Computed values

Within DFT-HSE06, V_O with added N near the a-HfO2/a-SiO2 interface (2.7 Å from interface 1 on the amorphous HfO2 side) (remark: one site in one model; a metastable level; this method missed its lab check) is found to have a (+1/0) charge transition level above the VBM of amorphous HfO2 of 2.24 eV and a (0/-1) charge transition level above the VBM of amorphous HfO2 of 2.24 eV.